Relaxed structures from a DFT study of these cases:
- a Ge dangling bond (backed by three Ge) with As in place of the Ge near the interface of GeO2 on Ge(001)
- a Ge dangling bond (backed by three Ge) near the interface of GeO2 on Ge(001)

They can include metastable forms and reference structures, such as a clean host or a free molecule. Learned potentials proposed many of the starting structures, and made any amorphous part.

A periodic cell (AsGe123H5O63, charge -2), relaxed in r2SCAN:
192
Lattice="11.3532 0 0 0 11.3532 0 0.4811 -0.3806 28.5721" pbc="T T T"
O 1.328 0.957 -0.003
O 5.031 4.755 0.134
O 5.742 0.545 0.565
O 8.589 8.188 0.795
O 3.171 2.783 0.855
H 11.149 5.367 1.004
Ge 2.108 7.489 1.22
Ge 7.177 1.333 1.296
As 3.986 9.268 1.324
Ge 9.788 9.419 1.322
Ge 2.021 1.576 1.508
Ge 10.184 4.304 1.53
Ge 4.272 4.001 1.553
Ge 7.433 7.113 1.69
Ge 0.242 8.356 2.648
Ge 8.616 11.173 2.624
Ge 2.931 5.648 2.731
Ge 0.204 2.713 2.771
Ge 3.137 11.103 2.757
Ge 5.921 2.76 2.851
Ge 5.706 8.404 2.851
Ge 8.751 5.573 3.018
Ge 10.074 1.233 4.098
Ge 4.509 1.239 4.2
Ge 1.571 4.183 4.196
Ge 1.539 9.848 4.156
Ge 7.209 9.854 4.172
Ge 7.277 4.143 4.326
Ge 4.402 6.903 4.256
Ge 10.235 7.025 4.263
Ge 3.044 2.723 5.542
Ge 8.733 2.675 5.609
Ge 2.979 8.405 5.582
Ge 8.699 8.449 5.562
Ge 0.134 11.244 5.591
Ge 5.837 5.545 5.7
Ge 0.224 5.572 5.69
Ge 5.893 11.248 5.682
Ge 1.586 1.325 6.978
Ge 10.127 4.128 7.042
Ge 7.291 7.017 7.016
Ge 4.425 9.808 7.021
Ge 7.316 1.306 7.083
Ge 4.416 4.103 7.074
Ge 1.628 6.996 7.089
Ge 10.085 9.835 7.05
Ge 3.005 -0.091 8.398
Ge 8.702 5.589 8.414
Ge 5.868 8.412 8.45
Ge 8.717 -0.097 8.508
Ge 0.215 2.733 8.451
Ge 5.88 2.726 8.469
Ge 3.048 5.577 8.492
Ge 0.181 8.42 8.454
Ge 7.294 4.189 9.849
Ge 1.621 9.841 9.847
Ge 4.423 1.304 9.85
Ge 10.16 1.326 9.902
Ge 1.609 4.152 9.904
Ge 4.475 6.998 9.903
Ge 10.109 6.986 9.87
Ge 7.265 9.835 9.903
Ge 0.24 -0.111 11.29
Ge 5.811 -0.098 11.291
Ge 3.054 2.732 11.309
Ge 8.749 2.817 11.253
Ge 5.887 5.565 11.305
Ge 11.537 5.59 11.296
Ge 8.699 8.408 11.304
Ge 3.063 8.468 11.28
Ge 7.24 1.419 12.575
Ge 1.664 1.275 12.737
Ge 4.458 4.169 12.748
Ge 1.624 7.036 12.659
Ge 7.271 6.989 12.737
Ge 10.165 9.825 12.694
Ge 10.139 4.184 12.762
Ge 4.415 9.863 12.795
Ge 8.667 -0.006 13.885
Ge 0.261 2.716 14.095
Ge 3.005 5.627 14.095
Ge 5.898 2.747 14.151
Ge 8.725 5.638 14.177
Ge 0.265 8.411 14.15
Ge 5.828 8.397 14.155
Ge 3.041 -0.074 14.3
Ge 7.359 9.89 15.317
Ge 10.101 1.275 15.375
Ge 1.668 4.147 15.512
Ge 7.299 4.197 15.575
Ge 4.314 7.047 15.625
Ge 10.214 6.991 15.602
Ge 4.57 1.304 15.681
Ge 1.588 9.817 15.741
Ge 9.205 8.986 16.588
Ge 8.98 2.904 16.792
Ge 10.922 10.809 16.752
Ge 6.069 -0.207 16.909
Ge 3.393 3.088 16.935
Ge 11.391 5.281 16.917
Ge 5.682 5.492 16.894
Ge 2.978 8.424 17.273
O 10.156 4.085 17.354
O 4.519 4.322 17.582
H 6.948 0.605 17.857
O 6.463 6.44 18.194
O 8.409 8.886 18.194
O 8.459 2.154 18.328
H 0.62 5.633 18.268
O 10.813 0.223 18.376
O 2.574 2.487 18.397
Ge 4.729 9.736 18.377
O 2.119 7.462 18.585
O 3.97 11.093 19.242
O 10.687 7.543 19.303
O 6.704 3.865 19.562
O 5.521 8.75 19.643
Ge 9.209 8.438 19.675
O 1.118 9.781 19.661
Ge 8.216 2.989 19.83
Ge 6.387 7.236 19.751
Ge 0.967 8.042 19.78
Ge 11.088 10.829 19.92
Ge 2.611 2.971 20.069
O 9.597 3.981 20.183
O 3.819 4.2 20.349
O 1.099 3.741 20.441
O 7.982 7.497 20.468
O 9.738 9.874 20.538
Ge 5.497 4.414 20.726
Ge 3.955 0.219 20.906
O 5.67 6.14 20.933
O 11.51 0.749 20.998
O 2.867 1.568 21.072
O 8.011 1.892 21.178
Ge 10.94 3.892 21.291
O 5.579 0.684 21.356
O 1.216 7.645 21.463
O 3.459 10.21 21.869
O 10.855 5.467 21.983
Ge 6.54 1.909 22.136
O 5.873 3.531 22.192
O 10.687 2.77 22.598
O 5.659 8.427 22.562
Ge 11.234 1.114 22.684
Ge 0.397 6.737 22.734
Ge 4.365 9.474 23.165
O 10.033 0.023 23.264
O 3.409 2.823 23.646
O 7.684 6.425 23.626
O 10.427 7.552 23.59
O 1.299 0.973 23.695
Ge 6.091 7.164 23.728
O 6.896 1.529 23.783
O 1.7 6.179 23.754
O 4.661 6.109 23.862
H 3.94 3.517 24.053
O 3.18 8.567 24.07
O 4.944 10.809 24.136
Ge 3.157 6.861 24.478
O 7.854 10.348 24.544
Ge 2.099 2.223 24.63
Ge 9.207 6.695 24.557
Ge 6.48 0.072 24.659
Ge 9.435 -0.273 24.891
O 0.958 3.516 24.866
O 9.978 5.174 24.962
O 5.995 8.177 25.166
O 10.333 9.769 25.577
H 9.372 0.975 25.743
Ge 11.147 4.268 25.919
O 8.692 7.551 26.006
O 2.794 1.543 26.081
O 3.042 6.521 26.176
O 6.351 0.588 26.318
O 1.566 10.327 26.355
Ge 7.051 7.939 26.529
O 0.513 7.737 26.606
O 10.295 2.955 26.724
Ge 11.495 9.419 26.808
Ge 2.622 0.132 27.094
O 0.681 5.118 27.152
O 6.353 6.538 27.283
Ge 1.675 6.592 27.341
O 4.132 10.638 27.386
O 6.894 9.387 27.494
Ge 5.866 10.828 27.582
O 8.132 4.363 27.659
Ge 9.343 3.196 28.2
O 10.878 9.796 28.402
O 8.555 1.635 28.491
Ge 6.943 5.384 28.476

A periodic cell (AsGe123H5O63, charge -1, net moment 1 μB), relaxed in r2SCAN:
192
Lattice="11.3532 0 0 0 11.3532 0 0.4811 -0.3806 28.5721" pbc="T T T"
O 5.028 4.779 0.122
O 5.765 0.562 0.573
O 3.172 2.798 0.845
O 8.584 8.212 0.797
H 11.154 5.402 1.016
Ge 2.101 7.495 1.247
Ge 7.194 1.355 1.302
As 3.976 9.277 1.296
Ge 9.774 9.453 1.316
Ge 2.015 1.595 1.49
Ge 4.279 4.013 1.536
Ge 10.189 4.336 1.535
Ge 7.431 7.127 1.679
Ge 0.227 8.384 2.643
Ge 8.611 11.188 2.638
Ge 2.941 5.651 2.729
Ge 0.201 2.731 2.763
Ge 5.921 2.776 2.844
Ge 5.698 8.406 2.845
Ge 3.116 11.118 2.752
Ge 8.744 5.593 3.02
Ge 10.073 1.256 4.093
Ge 4.506 1.253 4.188
Ge 1.565 4.199 4.191
Ge 1.53 9.862 4.156
Ge 7.196 9.866 4.17
Ge 7.271 4.161 4.322
Ge 4.395 6.916 4.257
Ge 10.229 7.043 4.259
Ge 3.034 2.731 5.538
Ge 8.722 2.687 5.607
Ge 2.968 8.415 5.583
Ge 8.688 8.458 5.561
Ge 0.122 11.255 5.59
Ge 0.213 5.584 5.685
Ge 5.825 5.554 5.699
Ge 5.879 11.258 5.677
Ge 1.578 1.334 6.971
Ge 10.117 4.138 7.035
Ge 7.281 7.027 7.011
Ge 4.413 9.819 7.019
Ge 10.075 9.846 7.047
Ge 7.304 1.313 7.076
Ge 4.408 4.112 7.069
Ge 1.616 7.004 7.084
Ge 2.989 -0.089 8.396
Ge 0.198 2.736 8.446
Ge 8.684 5.588 8.411
Ge 5.853 8.418 8.445
Ge 8.698 -0.095 8.504
Ge 5.863 2.725 8.467
Ge 3.028 5.574 8.49
Ge 0.161 8.419 8.452
Ge 4.406 1.305 9.848
Ge 7.278 4.186 9.845
Ge 1.604 9.841 9.839
Ge 10.144 1.327 9.894
Ge 1.593 4.149 9.9
Ge 4.461 6.997 9.894
Ge 10.089 6.985 9.866
Ge 7.25 9.835 9.9
Ge 0.217 -0.117 11.283
Ge 5.789 -0.105 11.288
Ge 3.032 2.726 11.307
Ge 8.723 2.805 11.251
Ge 5.866 5.56 11.301
Ge 11.511 5.579 11.289
Ge 8.677 8.401 11.302
Ge 3.037 8.455 11.271
Ge 7.218 1.409 12.575
Ge 1.602 7.024 12.649
Ge 1.642 1.267 12.729
Ge 4.437 4.162 12.742
Ge 7.251 6.981 12.733
Ge 10.144 9.819 12.687
Ge 10.118 4.174 12.754
Ge 4.396 9.85 12.785
Ge 8.642 -0.021 13.885
Ge 5.87 2.735 14.149
Ge 11.586 2.699 14.091
Ge 2.98 5.615 14.089
Ge 0.242 8.398 14.139
Ge 8.697 5.619 14.172
Ge 5.801 8.382 14.153
Ge 3.011 -0.097 14.289
Ge 7.334 9.874 15.315
Ge 10.077 1.257 15.374
Ge 1.644 4.131 15.502
Ge 7.275 4.18 15.573
Ge 4.289 7.031 15.622
Ge 10.194 6.975 15.586
Ge 4.542 1.282 15.667
Ge 1.568 9.793 15.736
Ge 9.181 8.962 16.583
Ge 10.901 10.784 16.739
Ge 8.958 2.887 16.79
Ge 6.045 -0.219 16.904
Ge 3.358 3.057 16.926
Ge 11.369 5.269 16.907
Ge 5.655 5.472 16.89
O 10.126 4.082 17.336
Ge 2.961 8.409 17.28
O 4.5 4.282 17.553
H 6.926 0.613 17.833
O 6.416 6.439 18.184
O 8.403 8.857 18.192
O 8.458 2.15 18.334
H 0.6 5.626 18.254
O 10.801 0.186 18.364
O 2.54 2.476 18.392
Ge 4.715 9.727 18.382
O 2.106 7.443 18.585
O 3.965 11.091 19.239
O 10.682 7.517 19.32
O 6.725 3.885 19.562
O 5.515 8.747 19.644
Ge 9.202 8.414 19.678
O 1.112 9.758 19.671
Ge 8.232 3.001 19.832
Ge 6.369 7.225 19.75
Ge 0.963 8.02 19.793
Ge 11.08 10.807 19.916
Ge 2.608 2.963 20.065
O 9.619 3.989 20.18
O 3.835 4.176 20.32
O 1.112 3.755 20.454
O 7.969 7.473 20.461
O 9.727 9.856 20.533
Ge 5.503 4.408 20.724
Ge 3.964 0.223 20.903
O 5.65 6.136 20.934
O 11.501 0.74 20.98
O 2.86 1.558 21.068
O 8.027 1.903 21.176
O 5.59 0.697 21.338
Ge 10.951 3.892 21.302
O 1.233 7.614 21.471
O 3.486 10.211 21.868
O 10.869 5.449 22.037
Ge 6.556 1.911 22.13
O 5.878 3.529 22.192
O 10.695 2.759 22.598
O 5.683 8.42 22.571
Ge 11.234 1.101 22.669
Ge 0.415 6.732 22.76
O 10.034 0.008 23.249
Ge 4.397 9.483 23.163
O 3.414 2.803 23.633
O 10.445 7.559 23.607
O 1.289 0.962 23.698
O 7.704 6.427 23.672
O 6.935 1.523 23.771
O 1.709 6.209 23.815
Ge 6.113 7.174 23.757
O 4.676 6.128 23.911
H 3.938 3.507 24.033
O 3.202 8.595 24.074
O 4.981 10.818 24.131
Ge 3.177 6.899 24.507
Ge 2.101 2.213 24.619
Ge 9.233 6.714 24.59
O 7.886 10.345 24.582
Ge 6.516 0.077 24.657
Ge 9.476 -0.28 24.891
O 0.982 3.523 24.873
O 10.024 5.214 25.037
O 6.018 8.212 25.178
O 10.409 9.772 25.554
H 9.435 0.969 25.745
Ge 11.206 4.289 25.952
O 8.719 7.591 26.028
O 2.793 1.519 26.066
O 3.071 6.627 26.224
O 6.382 0.612 26.313
O 1.633 10.244 26.413
Ge 7.074 7.97 26.539
O 10.347 2.983 26.761
O 0.469 7.722 26.761
Ge 11.503 9.427 26.845
Ge 2.642 0.124 27.096
O 0.794 5.104 27.181
O 6.373 6.558 27.276
Ge 1.714 6.614 27.382
O 4.166 10.67 27.419
O 6.904 9.404 27.524
Ge 5.9 10.861 27.578
O 8.138 4.366 27.662
Ge 9.359 3.215 28.21
O 10.826 9.865 28.402
O 8.583 1.649 28.503
Ge 6.949 5.397 28.463
O 1.809 0.585 28.558

A periodic cell (AsGe123H5O63), relaxed in r2SCAN:
192
Lattice="11.3532 0 0 0 11.3532 0 0.4811 -0.3806 28.5721" pbc="T T T"
O 5.021 4.789 0.097
O 5.781 0.57 0.57
O 3.168 2.799 0.834
O 8.573 8.228 0.786
H 11.154 5.427 1.02
As 3.957 9.275 1.24
Ge 7.209 1.367 1.291
Ge 2.091 7.495 1.275
Ge 9.758 9.475 1.3
Ge 1.995 1.603 1.455
Ge 4.284 4.012 1.508
Ge 10.187 4.357 1.528
Ge 7.42 7.13 1.647
Ge 0.205 8.404 2.635
Ge 8.601 11.194 2.635
Ge 0.191 2.738 2.749
Ge 2.953 5.643 2.72
Ge 3.078 11.115 2.732
Ge 5.92 2.78 2.825
Ge 5.677 8.393 2.826
Ge 8.729 5.604 3.008
Ge 10.067 1.266 4.081
Ge 7.175 9.869 4.149
Ge 4.499 1.248 4.157
Ge 1.554 4.205 4.175
Ge 10.217 7.046 4.246
Ge 1.513 9.862 4.154
Ge 7.262 4.167 4.307
Ge 4.383 6.917 4.255
Ge 3.021 2.727 5.518
Ge 8.671 8.459 5.546
Ge 8.708 2.69 5.597
Ge 2.954 8.415 5.58
Ge 0.105 11.259 5.582
Ge 0.2 5.585 5.671
Ge 5.813 5.553 5.689
Ge 5.86 11.256 5.662
Ge 1.568 1.335 6.957
Ge 10.104 4.139 7.023
Ge 7.27 7.028 6.997
Ge 4.4 9.82 7.01
Ge 10.059 9.847 7.032
Ge 7.288 1.312 7.059
Ge 4.396 4.107 7.051
Ge 1.601 7 7.073
Ge 2.976 -0.09 8.386
Ge 0.182 2.733 8.433
Ge 8.669 5.584 8.4
Ge 5.84 8.417 8.434
Ge 11.491 8.412 8.44
Ge 8.678 -0.1 8.492
Ge 5.846 2.717 8.455
Ge 3.008 5.561 8.477
Ge 4.39 1.301 9.839
Ge 7.263 4.18 9.832
Ge 1.585 9.837 9.822
Ge 10.127 1.322 9.877
Ge 1.577 4.14 9.89
Ge 4.448 6.988 9.874
Ge 10.069 6.981 9.856
Ge 7.236 9.831 9.89
Ge 8.701 2.792 11.239
Ge 0.197 -0.124 11.27
Ge 5.771 -0.113 11.277
Ge 3.015 2.719 11.3
Ge 5.849 5.552 11.29
Ge 11.49 5.568 11.276
Ge 3.015 8.439 11.251
Ge 8.659 8.394 11.294
Ge 7.199 1.398 12.567
Ge 1.585 7.011 12.632
Ge 1.623 1.257 12.716
Ge 4.422 4.155 12.732
Ge 10.099 4.162 12.739
Ge 7.233 6.972 12.723
Ge 10.128 9.812 12.675
Ge 4.379 9.836 12.764
Ge 8.624 -0.032 13.877
Ge 5.851 2.726 14.142
Ge 11.565 2.686 14.079
Ge 2.963 5.606 14.079
Ge 5.779 8.37 14.143
Ge 11.581 8.388 14.122
Ge 8.677 5.604 14.159
Ge 2.99 -0.115 14.272
Ge 7.317 9.862 15.303
Ge 10.059 1.246 15.367
Ge 1.626 4.119 15.485
Ge 4.521 1.266 15.65
Ge 7.259 4.168 15.567
Ge 4.269 7.021 15.616
Ge 10.18 6.965 15.563
Ge 1.554 9.776 15.726
Ge 9.166 8.946 16.57
Ge 10.887 10.768 16.724
Ge 8.945 2.879 16.784
Ge 6.032 -0.225 16.89
Ge 3.333 3.038 16.915
Ge 11.355 5.262 16.889
Ge 5.637 5.461 16.881
O 10.106 4.085 17.318
Ge 2.951 8.402 17.282
O 4.489 4.256 17.525
H 6.918 0.621 17.802
H 0.59 5.631 18.23
O 6.382 6.441 18.173
O 8.402 8.832 18.18
O 10.8 0.164 18.348
O 8.463 2.151 18.334
O 2.513 2.476 18.384
Ge 4.709 9.725 18.38
O 2.1 7.435 18.584
O 3.969 -0.257 19.23
O 10.683 7.504 19.334
O 6.746 3.904 19.558
O 5.511 8.748 19.638
Ge 6.36 7.222 19.744
Ge 9.199 8.403 19.672
O 1.112 9.748 19.68
Ge 8.25 3.016 19.829
Ge 0.964 8.01 19.802
Ge 11.077 10.798 19.908
Ge 2.61 2.963 20.058
O 9.64 4.001 20.177
O 3.853 4.163 20.291
O 7.963 7.463 20.45
O 1.129 3.773 20.469
O 9.718 9.852 20.519
Ge 5.513 4.408 20.717
Ge 3.976 0.231 20.895
O 5.641 6.137 20.931
O 11.498 0.741 20.961
O 2.86 1.556 21.059
O 8.045 1.914 21.169
O 5.602 0.708 21.325
Ge 10.964 3.898 21.31
O 1.252 7.593 21.476
O 3.509 10.216 21.861
Ge 6.572 1.917 22.12
O 10.885 5.437 22.086
O 5.888 3.533 22.187
O 10.704 2.755 22.598
O 5.703 8.416 22.57
Ge 11.241 1.097 22.653
Ge 0.43 6.736 22.779
O 10.054 -0.009 23.236
Ge 4.426 9.495 23.154
O 3.421 2.809 23.607
O 10.458 7.571 23.616
O 1.287 0.971 23.697
O 7.721 6.428 23.705
O 6.972 1.525 23.756
Ge 6.131 7.183 23.77
O 4.687 6.146 23.948
O 1.714 6.248 23.87
H 3.938 3.525 23.995
O 3.226 8.625 24.077
O 5.015 10.828 24.122
Ge 3.196 6.939 24.529
Ge 6.55 0.086 24.645
Ge 2.114 2.223 24.599
Ge 9.255 6.732 24.611
O 7.918 10.347 24.605
Ge 9.515 -0.283 24.884
O 1.023 3.552 24.891
O 10.073 5.258 25.101
O 6.038 8.243 25.177
O 10.456 9.77 25.548
H 9.493 0.968 25.737
O 2.815 1.509 26.035
Ge 11.267 4.323 25.982
O 8.739 7.619 26.045
O 6.406 0.63 26.301
O 3.102 6.722 26.263
O 1.677 10.201 26.441
Ge 7.089 7.991 26.537
O 10.406 3.016 26.788
O 0.458 7.731 26.896
Ge 11.515 9.447 26.871
Ge 2.659 0.128 27.076
O 0.887 5.119 27.213
O 6.38 6.568 27.253
Ge 1.759 6.652 27.414
O 4.185 10.701 27.446
O 6.897 9.409 27.545
O 8.139 4.36 27.645
Ge 5.922 10.886 27.564
Ge 9.371 3.227 28.202
Ge 6.948 5.398 28.43
O 10.799 9.92 28.402
O 1.798 0.606 28.522
O 8.609 1.656 28.498

A periodic cell (AsGe123H5O63), relaxed in HSE06:
192
Lattice="11.3532 0 0 0 11.3532 0 0.4811 -0.3806 28.5721" pbc="T T T"
O 5.013 4.811 0.138
O 5.798 0.548 0.571
O 8.572 8.239 0.826
O 3.161 2.804 0.877
H 11.165 5.433 1.043
Ge 7.202 1.354 1.311
Ge 2.09 7.491 1.298
As 3.946 9.277 1.27
Ge 9.759 9.479 1.328
Ge 1.99 1.606 1.477
Ge 4.278 4.016 1.533
Ge 10.19 4.364 1.544
Ge 7.417 7.136 1.66
Ge 2.948 5.644 2.744
Ge 0.201 8.401 2.654
Ge 8.597 11.193 2.66
Ge 0.184 2.738 2.765
Ge 5.913 2.771 2.838
Ge 5.668 8.392 2.842
Ge 3.067 11.113 2.754
Ge 8.722 5.604 3.022
Ge 10.062 1.266 4.097
Ge 4.492 1.244 4.172
Ge 1.547 4.204 4.19
Ge 1.506 9.858 4.172
Ge 7.166 9.866 4.164
Ge 7.256 4.162 4.317
Ge 4.378 6.917 4.274
Ge 10.213 7.045 4.26
Ge 3.015 2.726 5.528
Ge 8.704 2.689 5.608
Ge 2.949 8.415 5.594
Ge 8.665 8.457 5.555
Ge 0.099 11.257 5.596
Ge 5.809 5.549 5.699
Ge 0.194 5.583 5.684
Ge 5.854 11.255 5.676
Ge 1.563 1.334 6.965
Ge 10.098 4.138 7.033
Ge 7.267 7.025 7.004
Ge 4.394 9.818 7.021
Ge 10.051 9.845 7.042
Ge 7.284 1.311 7.068
Ge 4.391 4.104 7.059
Ge 1.596 6.999 7.083
Ge 2.97 -0.09 8.393
Ge 0.178 2.731 8.439
Ge 8.665 5.584 8.408
Ge 5.837 8.414 8.438
Ge 11.484 8.41 8.447
Ge 8.672 -0.101 8.499
Ge 5.841 2.716 8.462
Ge 3.003 5.558 8.483
Ge 4.385 1.3 9.844
Ge 7.257 4.179 9.835
Ge 1.58 9.836 9.826
Ge 10.123 1.32 9.881
Ge 1.572 4.137 9.894
Ge 4.444 6.986 9.876
Ge 10.065 6.98 9.862
Ge 7.231 9.828 9.895
Ge 8.698 2.791 11.239
Ge 3.013 8.438 11.25
Ge 0.192 -0.126 11.272
Ge 5.766 -0.116 11.278
Ge 3.01 2.717 11.303
Ge 5.842 5.551 11.291
Ge 11.486 5.566 11.277
Ge 8.655 8.395 11.298
Ge 7.195 1.396 12.563
Ge 1.583 7.009 12.628
Ge 1.619 1.253 12.715
Ge 4.416 4.155 12.732
Ge 10.096 4.16 12.737
Ge 7.227 6.971 12.721
Ge 10.124 9.812 12.678
Ge 4.373 9.834 12.763
Ge 8.621 -0.029 13.878
Ge 5.846 2.721 14.133
Ge 11.562 2.684 14.076
Ge 2.959 5.607 14.078
Ge 5.774 8.368 14.14
Ge 11.581 8.388 14.114
Ge 8.672 5.602 14.15
Ge 2.984 -0.12 14.268
Ge 7.31 9.864 15.299
Ge 10.054 1.252 15.367
Ge 1.62 4.117 15.482
Ge 10.177 6.966 15.544
Ge 4.514 1.264 15.638
Ge 7.254 4.164 15.553
Ge 4.267 7.023 15.612
Ge 1.55 9.772 15.718
Ge 9.168 8.949 16.551
Ge 10.887 10.77 16.715
Ge 8.938 2.884 16.782
Ge 6.022 -0.224 16.887
Ge 3.33 3.033 16.902
Ge 11.343 5.266 16.875
Ge 5.636 5.455 16.865
O 10.086 4.103 17.295
Ge 2.947 8.4 17.275
O 4.492 4.245 17.489
H 6.909 0.628 17.793
H 0.587 5.642 18.211
O 6.39 6.413 18.159
O 8.422 8.816 18.161
O 10.82 0.14 18.346
O 8.456 2.16 18.328
O 2.533 2.465 18.375
Ge 4.705 9.722 18.377
O 2.095 7.429 18.565
O 10.684 7.491 19.329
O 3.983 11.077 19.253
O 6.759 3.903 19.571
O 5.521 8.723 19.596
Ge 6.366 7.205 19.718
Ge 9.204 8.39 19.654
O 1.108 9.716 19.673
Ge 8.254 3.01 19.829
Ge 0.963 7.985 19.79
Ge 11.09 10.776 19.903
Ge 2.623 2.952 20.044
O 9.653 3.974 20.181
O 3.867 4.144 20.27
O 7.963 7.454 20.42
O 1.135 3.741 20.452
O 9.724 9.836 20.492
Ge 5.516 4.405 20.71
Ge 3.993 0.225 20.909
O 5.64 6.13 20.902
O 11.537 0.687 20.974
O 2.892 1.56 21.051
O 8.037 1.916 21.166
O 5.607 0.712 21.343
Ge 10.979 3.872 21.303
O 1.234 7.565 21.46
O 3.533 10.223 21.887
Ge 6.576 1.923 22.124
O 10.919 5.395 22.1
O 5.889 3.531 22.175
O 10.725 2.715 22.572
O 5.697 8.398 22.584
Ge 11.284 1.072 22.654
Ge 0.433 6.718 22.774
Ge 4.442 9.491 23.173
O 10.123 -0.042 23.261
O 10.453 7.531 23.612
O 1.328 0.994 23.694
O 3.43 2.852 23.657
O 7.715 6.411 23.71
O 6.964 1.541 23.762
Ge 6.129 7.166 23.773
O 1.724 6.264 23.861
O 4.683 6.143 23.964
H 3.943 3.563 24.051
O 3.25 8.621 24.099
O 5.051 10.813 24.132
Ge 3.197 6.937 24.54
Ge 2.124 2.239 24.623
Ge 9.247 6.709 24.61
O 7.938 10.381 24.602
Ge 6.568 0.103 24.655
Ge 9.541 -0.286 24.893
O 1.008 3.537 24.925
O 10.065 5.25 25.128
O 6.049 8.221 25.174
O 10.438 9.767 25.608
H 9.531 0.981 25.723
Ge 11.257 4.318 26.006
O 8.725 7.602 26.032
O 2.812 1.52 26.056
O 6.411 0.62 26.313
O 3.087 6.71 26.268
Ge 7.087 7.978 26.537
O 1.659 10.239 26.455
O 10.395 3.024 26.818
Ge 11.523 9.46 26.908
O 0.489 7.756 26.953
Ge 2.663 0.142 27.093
O 0.871 5.133 27.223
O 6.391 6.562 27.264
Ge 1.764 6.645 27.434
O 6.877 9.396 27.53
O 4.186 10.714 27.454
Ge 5.921 10.878 27.569
O 8.121 4.338 27.693
Ge 9.367 3.222 28.23
Ge 6.942 5.399 28.446
O 10.822 9.921 28.444
O 1.814 0.615 28.54
O 8.626 1.653 28.549
